1. cubic BiFePbSrO<sub>6</sub> (#216), constrained to the SrPbFeNbO<sub>6</sub> lattice: LDA+SOC net magnetic moment 0.33 μB per atom
2. Co2NiFe3 (C2/m): WC net magnetic moment 1.95 μB per atom
3. cubic AgNi<sub>3</sub>N (#221), +3% biaxial strain parallel to (001), zero out-of-plane strain: r2SCAN+rVV10 net magnetic moment 0.27 μB per atom
4. spinel V<sub>2</sub>MgO<sub>4</sub> (#227), +0.8% [001] uniaxial strain: DFT-PBEsol (remark: not the ground state) net magnetic moment 0.54 μB per atom
5. tetragonal Co<sub>2</sub>Ba<sub>2</sub>OSe<sub>2</sub>F<sub>2</sub> (#139): DFT (r2SCAN) net magnetic moment 0.67 μB per atom
6. CuAl2-type FeGe<sub>2</sub>, (110) in-plane biaxial strain of +2.4%: HSEsol net magnetic moment 0.71 μB per atom
7. tetragonal Pb<sub>2</sub>Mn (#140): DFT-PBEsol net magnetic moment 0.00 μB per atom
8. orthorhombic Cd<sub>3</sub>NiO<sub>4</sub> (#47): HSE12s net magnetic moment 0.00 μB per atom